Computed values

* Sb2STe2, sheet: PBEsol electron effective mass 0.12 m_e
* MoWS3Se, two-dimensional (2D) nanosheet: LDA electron effective mass 0.40 m_e
* strontium hafnium titanium oxide (Sr2HfTiO6) (P4/mmm, tetragonal), uniaxially strained by +0.5% along [100]: r2SCAN electron effective mass 0.70 m_e
* cesium barium bromide (Cs4BaBr6) (R-3c, rhombohedral), uniaxially strained by +2.4% along [11-20]: r2SCAN electron effective mass 0.40 m_e
* aluminum nitride (AlN) (P63/mmc, hexagonal), uniaxially strained by -0.75% along [11-20]: PBEsol (remark: doubtful) electron effective mass 0.44 m_e
* indium gallium sulfide (InGaS2) (P-6m2, hexagonal): PBE+D3(BJ) electron effective mass 0.17 m_e
* gallium aluminum arsenide (Ga2Al3As5) (I-4m2, tetragonal), +1.6% (001) biaxial strain: r2SCAN+D3(BJ) electron effective mass 0.15 m_e
* GeSi7 (R3m), +2% biaxial strain in the (0001) plane: LDA electron effective mass 0.29 m_e
* GeSi2O6 (C222), on the lattice of SnSi2O6: vdW-DF-cx electron effective mass 0.58 m_e
* lead lanthanum niobium oxide (Pb2LaNbO6) (Pmm2, orthorhombic), ε = -3% along [001], all other strain components zero: PBE electron effective mass 0.41 m_e
* Hg3AsSe4I (P63mc), at 4.5 GPa: PBEsol (remark: doubtful: the k-points may have missed a band edge, or a crossing of bands) electron effective mass 0.14 m_e
* Si3N4 (Fd-3m, cubic), same cell size and shape as Ge3N4: LDA electron effective mass 0.39 m_e [experiment: Si3N4 (amorphous): electron mass 0.5 m_e (film, approximate value)]